First-principles data

rev-vdW-DF2//r2SCAN+rVV10 predicts that the reaction O-Ge(OEt)3* + NH3 → O-Ge(NH2)(OEt)2* + EtOH (co-reactant's ligand exchange; following O-H* + Ge(OEt)4 → O-Ge(OEt)3* + EtOH; the grafted Ge is bonded to one O of the surface) on OH-terminated α-cristobalite SiO₂(101) with 4.9 OH nm⁻² as single silanols (simulation cell of area 1.63 nm²) (remark: not checked against measurements) has a reactant adsorption energy (negative if bound) of -0.71 eV, a ΔE_rxn (separated reactants → separated products) of 0.51 eV, an E_rxn at the preferred site among those considered (non-interacting reactants to non-interacting products) of 0.23 eV, a reaction energy from isolated reactants to adsorbed products (before desorption) of -0.33 eV and a desorption energy of the gas-phase product of 0.83 eV.
rev-vdW-DF2//r2SCAN+rVV10 gives the reaction ZrCl4 → ZrCl3* + Cl* (dissociative adsorption) on bare Ge(100), with buckled dimers (p(2×2)) (1.28 nm² cell) (remark: not checked against measurements) an adsorption energy before reaction (negative if bound) of -0.90 eV, an energy of the product relative to the separated reactants of -0.71 eV and an E_rxn at the most stable site found (product vs. separated reactants) of -0.65 eV.
RPBE//r2SCAN+rVV10 predicts that the etch step (*Si)2(*SiF)SiF + CF3(g) → (*Si)(*SiF)SiF(CF3) + *Si• (CF3• breaking the Si-Si back bond) on Si(100)-(2×1), with one F on each dimer atom (1.18 nm² cell) (remark: not checked against measurements) has a reactant adsorption energy (negative if bound) of 0.24 eV and an E(product) − E(separated reactants) of 0.06 eV.